Computed values

Formula  Symmetry  Case  Theory  Remark  Result
C10H10Br4MnN2  C2/c  -  r2SCAN + SOC  -  orbital magnetic moment of manganese with spins along [1 0 −0.72] 0.014 Bohr magnetons; orbital magnetic moment of manganese with spins along the b axis 0.012 Bohr magnetons
barium nitride hydride  R$\bar{3}$m, No. 166  $\mathrm{Fe_{Ba}}$  r2SCAN with HSE06 band edges  -  number of unpaired electrons (q = +4) 2
amorphous Ni85W8Zr7  -  -  r2SCAN  a learned potential made the glass; the density missed its lab check  mean coordination by solid-angle shells 12.140; mean bond length by solid-angle shells 2.536 Å
vertical Bi$_{2}$Te$_{3}$/SnS heterostructure of monolayers  -  -  r2SCAN+rVV10 with HSE06 band edges  unreliable, as it has next to no gap; this method failed a lab check: barrier for holes  ΔE$_{v}$ (SnS relative to Bi$_{2}$Te$_{3}$) 0.350 eV